Within r²SCAN+rVV10, a (1 1 0)-oriented surface of TiSnO4 [Cmmm] is found to have a surface energy of 1.45 J/m².
Within r²SCAN+rVV10, a (0001)-oriented surface of K3Cu3P2 [R-3m] (remark: may be polar) is found to have a surface energy of 0.56 J/m².
A (3 1 0)-oriented surface of SrW4O12 [Im-3m] was studied in r²SCAN+rVV10, where its surface energy equals 1.33 J/m².
Within DFT (r2SCAN), a (1 1 2)-oriented surface of MnVO4 [Cmcm] is found to have a surface energy of 0.52 J/m².
Within DFT (r2SCAN), a (1 5 1)-oriented surface of Er2NiSn6 [Cmmm] (no spin) is found to have a surface energy of 0.90 J/m².
A (10-11)-oriented surface of CoAl6Ge2 [P-62m] (no spin) was studied in DFT (r2SCAN), where its surface energy equals 1.00 J/m².
Within DFT (r2SCAN), a (1 1 0)-oriented surface of Zn3Ta2O8 [C2/c] is found to have a surface energy of 0.74 J/m².
Within DFT (r2SCAN), a (01-15)-oriented surface of Y4N3 [R-3m] is found to have a surface energy of 1.25 J/m².